First-principles data

When (Li, Si) co-doped layered hexagonal GaN with 4.17% Li and 8.33% Si on the cation sites, layers held flat (fully relaxed Ga₄₂Si₄Li₂N₄₈ supercell, one special quasi-random structure) is calculated with HSE06 on r2SCAN+rVV10 geometries (remark: not checked against measurements), the energy relative to the wurtzite phase is 468.6 meV per formula unit.